DFT results

Crystal  Symmetry  Case  Method  Remark  Substitution energy [eV]
SrScPt2In  I-4m2  W substituting for Sc, 1 in 5  HSE  -  3.71
Pd3V2  I4/mmm  Pt(Pd) center (next to 4 Pd and 8 V), substituted fraction x = 1/15  GGA-PBEsol  -  -0.78
stibnite Sb2S3  Pnma  Na substituting for Sb (3-fold site), 1 in 16  r2SCAN+D3(BJ)  -  -0.05
GeMgP2  I-42d  Au(Mg) center, substituted fraction x = 1/10  HSE  doubtful: it includes the strain energy of another functional's geometry  2.05
stannite Cu2HgSe4Sn  -  Fe(Sn) center, substituted fraction x = 1/4  r2SCAN+rVV10  doubtful: it includes the strain energy of another functional's geometry  0.50
ordered Hg0.5Zn0.5S0.5Te0.5  P2  As(Te) center (next to 1 Hg and 3 Zn), substituted fraction x = 1/6  LDA  doubtful: it includes the strain energy of another functional's geometry  0.67
Sr4Al6O12S  I-43m  Ge substituting for Al, 1 in 12  r2SCAN+D3(BJ)  -  5.99
As3Ga4In2P3  P1  Mg(In) center (next to 2 As and 2 P), substituted fraction x = 1/4  r2SCAN+SOC  doubtful: it includes the strain energy of another functional's geometry  -0.06